HSE06 predicts that the neutral v_P defect in monoclinic SrLa2P (Cm) (36-atom simulation cell, with respect to the elemental phases) (remark: doubtful: it includes the strain energy of another functional's geometry) has a formation energy of 4.3 eV.

PBEsol gives the neutral Ge_i defect in monoclinic Sn3GeO8 (Cm) (36-atom simulation cell, with respect to the elemental phases) (remark: doubtful: a label or description may not fit the structure that was computed) a formation energy of 0.9 eV.

HSE06 predicts that the neutral v_Ti defect (site 1 of 4) in monoclinic Ti4Pt4Ge3Si (Cm) (36-atom simulation cell, with respect to the elemental phases) (remark: doubtful: it includes the strain energy of another functional's geometry) has a formation energy of 5.0 eV.

r2SCAN+D3(BJ)+SOC gives the neutral v_Rh defect in monoclinic RhCu2Zn5 (C2/m) (32-atom simulation cell, with respect to the elemental phases) (remark: doubtful: it includes the strain energy of another functional's geometry) a formation energy of 2.0 eV.